{"compound": "PdK2Br2Cl2", "space_group": "#5", "method": "r2SCAN+rVV10", "net spin moment [μB/atom]": 0.00}